MgAlO(BO<sub>3</sub>) (Pnma) | DFT (r2SCAN) | ρ: 3.37 g cm⁻³ | formation energy with respect to competing phases: 21 meV atom⁻¹ | E<sub>coh</sub>: 6.26 eV atom⁻¹ [experimental value: density = 3.5 g/cm³ (sinhalite)]
scandium telluride (ScTe) (Fm-3m) | r2SCAN+rVV10 | ρ: 5.70 g cm⁻³ | formation energy with respect to competing phases: 76 meV atom⁻¹ | E<sub>coh</sub>: 4.65 eV atom⁻¹ | N(E<sub>F</sub>): 0.73 per eV per atom [experimental value: ScTe (hexagonal, P63/mmc): density = 5.65 g/cm³ (298 K)]
cesium titanium oxide (Cs<sub>3</sub>Ti<sub>8</sub>O<sub>16</sub>) (Cm) | DFT (r2SCAN) | ρ: 3.91 g cm⁻³ | formation energy with respect to competing phases: 27 meV atom⁻¹ | E<sub>coh</sub>: 6.21 eV atom⁻¹
titanium germanide (Ti<sub>21</sub>Ge<sub>11</sub>) (Amm2) | DFT (r2SCAN) | ρ: 5.80 g cm⁻³ | formation energy with respect to competing phases: 31 meV atom⁻¹ | E<sub>coh</sub>: 5.07 eV atom⁻¹ | N(E<sub>F</sub>): 0.69 per eV per atom
Y<sub>6</sub>ScZr<sub>3</sub>Pt<sub>6</sub> intermetallic (P312) | DFT (r2SCAN) | ρ: 9.46 g cm⁻³ | E<sub>coh</sub>: 6.02 eV atom⁻¹ | N(E<sub>F</sub>): 1.062 per eV per atom
europium platinum oxide (Eu<sub>2</sub>Pt<sub>2</sub>O<sub>7</sub>) (Fd-3m) | DFT (r2SCAN) | ρ: 9.79 g cm⁻³ | formation energy with respect to competing phases: -144 meV atom⁻¹ | E<sub>coh</sub>: 5.15 eV atom⁻¹
Cs2Li2CuGaS4 (Ibam) | DFT (r2SCAN) | ρ: 3.86 g cm⁻³ | formation energy with respect to competing phases: 17 meV atom⁻¹ | E<sub>coh</sub>: 3.54 eV atom⁻¹
CuGe<sub>10</sub>SbTe<sub>12</sub> (P-3m1) | r2SCAN+D4 | ρ: 6.24 g cm⁻³ | formation energy with respect to competing phases: 65 meV atom⁻¹
manganese platinum boride (Mn<sub>9</sub>Pt<sub>2</sub>B<sub>8</sub>) (Immm) | DFT (r2SCAN) | ρ: 8.81 g cm⁻³ | formation energy with respect to competing phases: 37 meV atom⁻¹ | E<sub>coh</sub>: 5.21 eV atom⁻¹ | N(E<sub>F</sub>): 0.26 per eV per atom
NiSeS (Pmn2<sub>1</sub>) | r2SCAN+rVV10 | ρ: 5.57 g cm⁻³ | formation energy with respect to competing phases: 30 meV atom⁻¹ | E<sub>coh</sub>: 3.94 eV atom⁻¹
PbCu7Mn4AlGe3Se16 (P1) | DFT (r2SCAN) | ρ: 5.33 g cm⁻³ | formation energy with respect to competing phases: 50 meV atom⁻¹ | E<sub>coh</sub>: 3.58 eV atom⁻¹
Na2Pd3P (P4332) | DFT (r2SCAN) | ρ: 6.71 g cm⁻³ | formation energy with respect to competing phases: -96 meV atom⁻¹ | E<sub>coh</sub>: 3.52 eV atom⁻¹ | N(E<sub>F</sub>): 0.25 per eV per atom